Computed values

Formula  Space group  Method  Hole effective mass m$_{h}$* harmonically averaged over directions [mₑ]
ZrSn4S10  C2/m  DFT-LDA  0.523